Simulation summary

Crystal, Symmetry, Theory, Result
monoclinic Sc5MgAs6, C2/m, r²SCAN, mean Sc Bader volume 11.1 Å^3; mean Mg Bader volume 6.1 Å^3; mean As Bader volume 31.0 Å^3
monoclinic Ca2FeNbO6, P21/c, r²SCAN+U, mean Ca Bader volume 11.4 Å^3; mean Fe Bader volume 7.5 Å^3; mean Nb Bader volume 8.7 Å^3; mean O Bader volume 13.0 Å^3
orthorhombic FeNi2, Cmcm, r²SCAN, mean Fe Bader volume 10.9 Å^3; mean Ni Bader volume 11.1 Å^3
orthorhombic CaIrP, Pmc21, r²SCAN, mean Ca Bader volume 13.1 Å^3; mean Ir Bader volume 25.1 Å^3; mean P Bader volume 19.9 Å^3
FrSb2S4, P-1, r²SCAN+rVV10, mean Fr Bader volume 38.9 Å^3; mean Sb Bader volume 23.9 Å^3; mean S Bader volume 28.8 Å^3
rhombohedral La3N2, R-3m, r²SCAN+rVV10, mean La Bader volume 26.5 Å^3; mean N Bader volume 15.4 Å^3
tetragonal TiRu3Al2, P4/mmm, r²SCAN, mean Ti Bader volume 8.8 Å^3; mean Ru Bader volume 20.8 Å^3; mean Al Bader volume 5.3 Å^3
cubic ZnAl7, Fm-3m, r²SCAN, mean Zn Bader volume 17.5 Å^3; mean Al Bader volume 15.5 Å^3
tetragonal Pt2NbAl, P4/mmm, r²SCAN, mean Pt Bader volume 21.2 Å^3; mean Nb Bader volume 13.9 Å^3; mean Al Bader volume 4.6 Å^3
monoclinic ordered Sr0.5Ca0.5Bi2, Pm, r²SCAN+rVV10, mean Sr Bader volume 20.4 Å^3; mean Ca Bader volume 15.5 Å^3; mean Bi Bader volume 39.0 Å^3
cubic radium chloride, Fm-3m, r²SCAN+rVV10, mean Ra Bader volume 30.7 Å^3; mean Cl Bader volume 34.0 Å^3
orthorhombic CeGd2TaO7, Cmcm, r²SCAN+U, mean Ce Bader volume 17.8 Å^3; mean Gd Bader volume 14.3 Å^3; mean Ta Bader volume 9.1 Å^3; mean O Bader volume 14.1 Å^3
C11H10O4, P-1, r²SCAN+rVV10, mean C Bader volume 9.4 Å^3; mean H Bader volume 5.9 Å^3; mean O Bader volume 15.6 Å^3
orthorhombic nitinol, Pnma, r²SCAN, mean Ti Bader volume 10.3 Å^3; mean Ni Bader volume 16.4 Å^3
orthorhombic Mg6Cu2In, Immm, r²SCAN, mean Mg Bader volume 8.8 Å^3; mean Cu Bader volume 37.3 Å^3; mean In Bader volume 50.2 Å^3
Au2AgGa, P4/mmm, r²SCAN, mean Au Bader volume 19.8 Å^3; mean Ag Bader volume 15.3 Å^3; mean Ga Bader volume 13.5 Å^3